Calculated properties

Q: What does r2SCAN meta-GGA give for B6BrCs3H12S4 (#186)?
A: The ωLO,max is 2532 cm-1.

Task: estimate the r2SCAN meta-GGA result for AlBiO3 (#160).
Answer: ωLO,max 694 cm-1

Q: What does r²SCAN and HSE06 give for C4CoHgN4S4 (#82)?
A: The ωLO,max is 2193 cm-1.

Task: estimate the r²SCAN and r²SCAN+rVV10 result for Bi3O2S3 (#139) (remark: has imaginary modes).
Answer: ωLO,max 509 cm-1

Q: What does r2SCAN meta-GGA give for Rb2ZrF6 (P-3m1)?
A: The ωLO,max is 582 cm-1.

Task: estimate the r²SCAN and PBEsol+U result for FeNO (#139).
Answer: ωLO,max 563 cm-1

Task: estimate the r2SCAN meta-GGA result for La2Be2GeO7 (P-421m).
Answer: ωLO,max 992 cm-1

Task: estimate the r²SCAN and HSE06 result for Cu4O(SeO3)3 (P-1).
Answer: ωLO,max 836 cm-1